DFT results

| crystal | system | theory | remark | result |
|---|---|---|---|---|
| elementary step MoO2I2* → MoOI2* + O* on H-covered Mo(110) with 10.7 preadsorbed H atoms per nm² | 1.12 nm² cell | RPBE//rev-vdW-DF2 | it may split as it lands | activation barrier from the adsorbed reactant 0.33 eV |
| reaction Ni(dmap)2* → Ni(CH3N(CH3)CHCH(CH3)O)(dmap)* + H* on Ni/Si-terminated NiSi(111) precovered with 7.8 Ni per nm² | 1.54 nm² cell, dmap: 1-dimethylamino-2-propoxide | r2SCAN+rVV10//rev-vdW-DF2 | the same calculation in rev-vdW-DF2 missed its lab check on clean surfaces' barriers | activation barrier from the adsorbed reactant 1.45 eV; energy of the transition state relative to the gas-phase reactant -2.18 eV |
| RhH(PF3)4* → Rh(PF3)4* + H* on Rh(111) precovered with 5.7 CO/nm² | 1.57 nm² cell | RPBE//rev-vdW-DF2 | the reactant is unbound in this method, so this means little | activation barrier from the adsorbed reactant 0.28 eV |
| reaction tmm* → CH2C(CH)CH2* + H* on Al/Cu-terminated η2-CuAl(001) (axes b < c < a) | tmm: trimethylenemethane | r2SCAN+rVV10//rev-vdW-DF2 | the same calculation in rev-vdW-DF2 missed its lab check | activation barrier from the adsorbed reactant 1.88 eV |
| the reaction N2H4* → 2 NH2* on Ir(111) precovered with 7.8 CO per nm² | 1.03 nm² cell | r2SCAN+rVV10//rev-vdW-DF2 | the same calculation in rev-vdW-DF2 missed its lab check on clean surfaces' barriers; the layer rearranges into a higher form than its reference, and a lower one may exist; the saddle is mainly another motion than the bond's breaking | activation barrier from the adsorbed reactant 0.71 eV; reverse activation barrier from the separately adsorbed products 1.56 eV; energy of the transition state less that on the clean surface, both relative to the gas 0.64 eV |
| CH3CHCH* dissociation to CH3CCH* + H* on the RuAl(110) surface exposing both Al and Ru | - | rev-vdW-DF2 | this method missed its lab check; the saddle is mainly another motion than the bond's breaking | activation barrier from the adsorbed reactant 0.42 eV |
| the reaction SiClCH3* → SiCH3* + Cl* on Si/Ti-terminated Ti5Si3(0001) | - | r2SCAN+rVV10//rev-vdW-DF2 | the same calculation in rev-vdW-DF2 missed its lab check; run without spin, with rev-vdW-DF2's change with spin added; the program warned about an electronic state; the barrier may be too low, as DFT didn't follow the whole path; the saddle is mainly another motion than the bond's breaking | activation barrier from the adsorbed reactant 0.23 eV |
| the reaction Co(CH2CHCH2)(CO)* → Co(CH2CHCH2)* + CO* on Co/Si-terminated CoSi2(110) | - | r2SCAN+rVV10//rev-vdW-DF2 | the same calculation in rev-vdW-DF2 missed its lab check | activation barrier from the adsorbed reactant 0.28 eV |
| reaction Ir(C2H4)2(Cp)* → Ir(cyclo[CCHCHCHCH])(C2H4)2* + H* on Si-terminated IrSi(011) (axes b < a < c) | - | rev-vdW-DF2 | this method missed its lab check; the barrier may be far too high, as the path may not begin at the reactant's lowest pose | activation barrier from the adsorbed reactant 1.22 eV |
| SiH2Cl2* → SiH2Cl* + Cl* step on NbSi2(10-12) with Si termination and 9.1 Cl per nm² preadsorbed | 1.53 nm² cell | r2SCAN+rVV10//rev-vdW-DF2 | the same calculation in rev-vdW-DF2 missed its lab check on clean surfaces' barriers; the surface itself rearranges; the layer rearranges into a lower form than its reference; an adsorbed state may be short-lived; it may split as it lands; the layer has a lower arrangement that the search missed; counts from the reactant's rearranged layer; the top may be too high, as its layer is in a higher form than the reactant's; the search may have missed a lower arrangement of the layer; may include a further rebuilding of the surface; only an estimate, as no saddle converged | activation barrier from the adsorbed reactant 1.97 eV |
| fragmentation of surface-bound Mo(NH2)(PF3)2 into surface-bound Mo(PF3)2 and NH2 on the (001) face of beta-Mo2N terminated by molybdenum and nitrogen | - | optB88-vdW//rev-vdW-DF2 | the same calculation in rev-vdW-DF2 missed its lab check | activation barrier from the adsorbed reactant 0.81 eV |
| *POF3 → *PF3 + *O over Pt(111) | - | rev-vdW-DF2 | this method missed its lab check; the barrier may be too low, as DFT didn't follow the whole path | activation barrier from the adsorbed reactant 0.66 eV; energy of the transition state relative to the gas-phase reactant 0.36 eV |
| the reaction Zr(CH3)Cp2* → Zr(CH3)(Cp)* + (Cp)* on Al-terminated D023-ZrAl3(110) | - | RPBE//rev-vdW-DF2 | the barrier may be far too high, as the path may not begin at the reactant's lowest pose | activation barrier from the adsorbed reactant 0.98 eV |
| Pt(CH3)2(CO)2* scission to Pt(CH2)(CH3)(CO)2* + H* on Si-terminated PtSi (011) (axis convention b < a < c) precovered by 15.8 Si nm⁻² | 1.58 nm² cell | optB88-vdW//rev-vdW-DF2 | the same calculation in rev-vdW-DF2 missed its lab check on clean surfaces' barriers; the surface itself rearranges; the search may have missed a lower arrangement of the layer; a lower path, on which other bonds change too, may exist | activation barrier from the adsorbed reactant 1.52 eV; energy of the transition state relative to the gas-phase reactant 0.20 eV |
| AlCl* → Al* + Cl* on Al-terminated Ni2Al3(10-11) | - | r2SCAN+rVV10//rev-vdW-DF2 | the same calculation in rev-vdW-DF2 missed its lab check; the saddle has no imaginary mode on a rigid slab | activation barrier from the adsorbed reactant 0.52 eV; energy of the transition state relative to the gas-phase reactant -2.08 eV |
| elementary step CoH(PF3)4* → CoH(PF3)3* + PF3* over the Co/Si termination of CoSi(100) after deposition of 20.5 Co atoms per nm² | 1.56 nm² cell | r2SCAN+rVV10//rev-vdW-DF2 | the same calculation in rev-vdW-DF2 missed its lab check on clean surfaces' barriers; the energy of spin polarization is rev-vdW-DF2's; it may split as it lands; the path may rise further; only an estimate, as no saddle converged; the slab's lower magnetic state isn't used; further bonds break past the saddle | activation barrier from the adsorbed reactant 0.41 eV |
| the reaction Hf(N(CH3)2)3(Cp)* → Hf(N(CH3)2)3* + (Cp)* on Si-terminated HfSi(210) (axes b < c < a) | - | optB88-vdW//rev-vdW-DF2 | the same calculation in rev-vdW-DF2 missed its lab check; DFT didn't follow the whole path | activation barrier from the adsorbed reactant 0.46 eV; energy of the transition state relative to the gas-phase reactant -1.30 eV |
| cleavage of MoOCl4* into MoOCl3* + Cl* on a tetragonal MoSi2(112) slab terminated by Si and pre-covered by 3.2 N(CH3)2 per nm² | 1.24 nm² cell | r2SCAN+rVV10//rev-vdW-DF2 | the same calculation in rev-vdW-DF2 missed its lab check on clean surfaces' barriers; the barrier may be too high, as the path starts above the reactants' lowest state; the surface itself rearranges | activation barrier from the adsorbed reactant 0.41 eV; energy of the transition state relative to the gas-phase reactant -2.76 eV; energy of the transition state less that on the clean surface, both relative to the gas 0.34 eV |
| reaction Ru(C6H6)(chd)* → Ru(C6H6)* + chd* on Ru(10-15) precovered with 11.8 H per nm² | 1.69 nm² cell, chd: 1,3-cyclohexadiene | optB88-vdW//rev-vdW-DF2 | the same calculation in rev-vdW-DF2 missed its lab check on clean surfaces' barriers; an adsorbate's ring lies on the surface, and has nearly left its metal; DFT didn't follow the whole path | activation barrier from the adsorbed reactant 0.34 eV |
| Mo3Si(110) surface reaction SiH4* → SiH3* + H* (Si-terminated slab, 8.9 at./nm² of preadsorbed Si) | 1.35 nm² cell | r2SCAN+rVV10//rev-vdW-DF2 | the same calculation in rev-vdW-DF2 missed its lab check on clean surfaces' barriers | activation barrier from the adsorbed reactant 0.43 eV; reverse activation barrier from the separately adsorbed products 1.59 eV; energy of the transition state relative to the gas-phase reactant 0.16 eV |
| the reaction Hf(cyclo[CCHCHCHCH])Cp(NH)* → Hf(cyclo[CCHCHCHCH])(NH)* + (Cp)* on Hf/N-terminated HfN(100) | - | r2SCAN+rVV10//rev-vdW-DF2 | the same calculation in rev-vdW-DF2 missed its lab check | activation barrier from the adsorbed reactant 0.76 eV |
| H elimination from adsorbed C2H2 to adsorbed CHC on Si-terminated ZrSi2(021) (lattice axes c < a < b) | - | rev-vdW-DF2 | this method missed its lab check | activation barrier from the adsorbed reactant 0.86 eV; energy of the transition state relative to the gas-phase reactant -1.68 eV |
| reaction Cu(CH3C(O)CHC(CH2)O)(acac)* → Cu(acac)* + CH3C(O)CHC(CH2)O* on Al/Cu-terminated θ-CuAl2(101) | acac: acetylacetonate | rev-vdW-DF2 | this method missed its lab check; the saddle has no imaginary mode on a rigid slab; further bonds break past the saddle | activation barrier from the adsorbed reactant 0.00 eV |
| AlClI* → AlI* + Cl* on the Al-terminated NiAl(100) surface | - | RPBE//rev-vdW-DF2 | - | activation barrier from the adsorbed reactant 0.20 eV |
| the reaction SiH2I* → SiH2* + I* on Sc/Si-terminated ScSi(010) (axes c < a < b) | - | optB88-vdW//rev-vdW-DF2 | the same calculation in rev-vdW-DF2 missed its lab check; a bond is so stretched that an adsorbate may be little more than its pieces | activation barrier from the adsorbed reactant 0.12 eV |